{"compound": "MgZn5S3Se3", "space_group": "P3m1", "system": "+2.4% biaxial strain in the (0001) plane", "method": "r2SCAN", "lattice constant a [Å]": 4.031, "lattice constant c [Å]": 19.10, "density [g/cm³]": 4.227, "mean distance to the nearest neighbour [Å]": 2.396, "shortest distance from Mg to its first shell of neighbours [Å]": 2.448, "longest distance from Mg to its first shell of neighbours [Å]": 2.590}
{"compound": "NaCaTeI", "space_group": "R3m", "method": "PET-OMAD-S (machine-learned potential)", "shear modulus (Hill average) [GPa]": 10.06, "Young's modulus (Hill average) [GPa]": 25.61, "elastic constant C11 [GPa]": 38.75, "elastic constant C12 [GPa]": 10.73, "elastic constant C13 [GPa]": 12.95, "elastic constant C33 [GPa]": 22.98}